First-principles data

cubic Rb₂AgAlCl₆ [Fm3̄m, #225] by r2SCAN meta-GGA → average electronic part of the relative permittivity 3.025, directionally averaged long-wavelength refractive index 1.739, refractive index difference n_e − n_o 0.000
ilmenite CdSnO3 [R-3], +1.5% uniaxial strain along [11-20], other dimensions held by DFT (PBEsol) (remark: doubtful) → average electronic part of the relative permittivity 5.098, directionally averaged long-wavelength refractive index 2.258